Calculated properties

ScGaAlN3 in P3m1, (11-20)-oriented surface, 9.2 Å thick layer | GGA-PBEsol | valence band maximum below the vacuum level 4.5 eV
Mg5Ge in R32, (10-10)-oriented surface, 9.4 Å thick layer | GGA-PBE | density of states N(E) averaged over approximately E_F ± 0.2 eV 0.406 states/eV per atom
LaYAl2O6 in R32, neutral vacancy on the La sublattice, 40 atoms/cell | GGA-PBE | total spin moment m_s of the cell 2.998 μ_B | maximum local spin moment 0.284 μ_B
CuAl in P4/mmm, (110)-oriented surface, 6.2 Å thick layer | GGA-PBE | density of states N(E) averaged over approximately E_F ± 0.2 eV 0.417 states/eV per atom
ZrTa5Au2 in P-4m2 | EAM (force field) | Hill-averaged shear modulus G_H 49.13 GPa | modulus of elasticity (Hill average) 134.4 GPa | Γ-point frequency of the computational cell's topmost phonon branch 252.6 cm^-1 | energy of mixing ΔE_mix (reference states: Zr3Au and Ta3Au, both in space group Pm-3n) -38.16 meV per atom
β-gallium selenide, sheet, 1 ML | SevenNet-l3i5+D3(BJ) (machine-learned potential) | cleavage energy 0.3 J m-2
ZrMo2N3 in Cmc2_1, (010)-oriented surface, 7.5 Å thick layer | r²SCAN | mean distance to the closest neighbouring atom 2.135 Å | film thickness (nucleus to nucleus) 6.198 Å | shortest nearest-neighbor distance 2.107 Å
ordered Hf0.5Ti0.5O2 in P2_1, (001)-oriented surface, 5.0 Å thick layer | GGA-PBE (remark: doubtful: it includes the strain energy of another functional's geometry) | specific surface energy 2.4 J m-2
CsCl-type ScAl, (110)-oriented surface, 21.3 Å thick layer | RPBE | workfunction 3.6 eV
Mg2HfZrTi2O10 in Cm | r²SCAN | directional harmonic mean hole mass ⟨1/m_h*⟩⁻¹ 3.067 m0 | energy of mixing ΔE_mix (reference states: MgZrTiO5 and MgHfTiO5, both in space group Amm2) 0.059 meV per atom
In2NS in R-3m, neutral vacancy on the N sublattice, 28 atoms per supercell, pure elements as reference | GGA-PBEsol (remark: doubtful: it includes the strain energy of another functional's geometry) | defect formation enthalpy ΔH_f -0.3 eV
TaNbW2Mo2 in Amm2, (010)-oriented surface, 9.0 Å thick layer | GGA-PBE (remark: doubtful: it includes the strain energy of another functional's geometry) | specific surface energy 2.8 J m-2
InGaAsSb in R3m, (11-20) surface, 8.8 Å film | GGA-PBE | valence band maximum below the vacuum level 4.7 eV
ordered PdSi0.25Ge0.75 in R3 | PW91 (remark: doubtful: it includes the strain energy of another functional's geometry) | energy of mixing ΔE_mix (reference states: PdSi and PdGe, both in space group P213) 4.192 meV per atom
ordered Si0.5Ge2.5N4 in R-3m, neutral vacancy on the N sublattice (next to 4 Ge), 28 atoms per supercell, pure elements as reference | vdW-DF-cx (remark: doubtful: it includes the strain energy of another functional's geometry) | defect formation enthalpy ΔH_f 2.9 eV
La3ScO6 in Amm2 | r²SCAN | a 3.921 Å | b lattice parameter 9.425 Å | lattice constant c 8.493 Å
ordered PbSe0.5Te0.5 in R-3m, (11-20)-oriented surface, 8.8 Å thick layer | BLYP | electron affinity χ 3.3 eV
VMn in Pm-3m, (110) surface, 8.0 Å film | LDA (VWN) (remark: doubtful) | density of states N(E) averaged over approximately E_F ± 0.2 eV 1.056 states/eV per atom
Fe2CoAg in Pmmm | GGA-PBE | min. optical phonon freq. at Γ (imag. as negative) 119.2 cm^-1
Cd2PCl in R3m, (11-20)-oriented surface, 8.6 Å thick layer | r²SCAN | specific surface energy 0.2 J m-2
anatase-type tin dioxide in I4_1/amd, substitutional P on the O site, 1 out of 20 | GGA-PBEsol | theoretical largest energy gap near the Fermi level 0.400 eV | theoretical ε(lowest unoccupied) − ε(highest occupied) 0.400 eV [measured: undoped SnO2 (rutile, P42/mnm): band gap 3.7 eV (0 K)]
W2NiCuAl4 in P4/mmm, neutral vacancy on the Cu sublattice, 32 atoms/cell | GGA-PBEsol | avg. 1NN radial relaxation around the defect (+ outward, − inward) -0.008 Å | maximum atomic displacement in the host lattice 0.019 Å
W4MoS10 in Cm, sheet, 2 layers | PBE+D3(BJ) | cleavage energy 0.6 J m-2
CuPt-ordered InGaP2 in R3m, (11-20) surface, 8.0 Å film | HSE06@PBE | valence band maximum below the vacuum level 5.7 eV